bare (110) face of tungsten, reaction HfCl4 → HfCl3* + Cl* at a full inhibitor layer of butanal (bound by butanal → C4H7O* + ½ H2; 4.0 per nm²), less one molecule per cell,, in-plane cell area 1.48 nm² by r2SCAN+rVV10 → reacting Hf-Cl distance at the transition state 2.70 Å, reacting Cl-W distance at the transition state 2.48 Å
bare (0001) face of ruthenium, reaction HfCl4 → HfCl3* + Cl* at a full inhibitor layer of C6H6 (bound by C6H6 → C6H6*; 2.5 per nm²), in-plane cell area 1.57 nm² by r2SCAN+rVV10 (remark: the inhibitors move aside, over an unknown barrier) → reacting Hf-Cl distance at the transition state 3.59 Å, reacting Cl-Ru distance at the transition state 2.53 Å
bare (111) face of copper, reaction HfCl4 → HfCl3* + Cl* at a full inhibitor layer of acetylacetone (enol) (bound by Hacac → C5H7O2* + ½ H2; 2.7 per nm²), in-plane cell area 1.48 nm² by r2SCAN+rVV10 (remark: the inhibitors move aside, over an unknown barrier) → reacting Hf-Cl distance at the transition state 3.21 Å, reacting Hf-Cu distance at the transition state 3.22 Å, reacting Cl-Cu distance at the transition state 2.43 Å
clean TiN (100) facet, reaction HfCl4 → HfCl3* + Cl* at a full inhibitor layer of butanal (bound by butanal → C4H7O* + ½ H2; 5.6 per nm²), in-plane cell area 1.78 nm² by r2SCAN+rVV10 (remark: an unconfirmed saddle; other bonds change too) → reacting Hf-Cl distance at the transition state 3.52 Å, reacting Hf-Ti distance at the transition state 4.03 Å, reacting Cl-Ti distance at the transition state 2.74 Å
bare (110) face of molybdenum, reaction HfCl4 → HfCl3* + Cl* at a full inhibitor layer of 3-hexyne (bound by hexyne → C6H9* + ½ H2; 3.3 per nm²), less one molecule per cell,, in-plane cell area 1.54 nm² by r2SCAN+rVV10 → reacting Hf-Cl distance at the transition state 2.97 Å, reacting Hf-Mo distance at the transition state 3.31 Å, reacting Cl-Mo distance at the transition state 3.18 Å
bare (111) face of platinum, reaction HfCl4 → HfCl3* + Cl* at a full inhibitor layer of acetic acid (bound by AcOH → C2H3O2* + ½ H2; 7.2 per nm²), less one molecule per cell,, in-plane cell area 1.67 nm² by r2SCAN+rVV10 (remark: an inhibitor lifts off the surface, over an unknown barrier; includes a rearrangement of the surface; the inhibitors move aside, over an unknown barrier) → reacting Hf-Cl distance at the transition state 2.91 Å, reacting Cl-Pt distance at the transition state 2.43 Å
bare TiSi2(001) in the C54 phase, reaction HfCl4 → HfCl3* + Cl* at a full inhibitor layer of (dimethylamino)trimethylsilane (bound by SiMe3(NMe2) → SiC3H9* + C2H6N*; 1.3 per nm²), in-plane cell area 1.57 nm² by r2SCAN+rVV10 (remark: the inhibitors move aside, over an unknown barrier; the slab has a lower form) → reacting Hf-Cl distance at the transition state 3.33 Å, reacting Hf-Ti distance at the transition state 3.19 Å, reacting Cl-Ti distance at the transition state 2.44 Å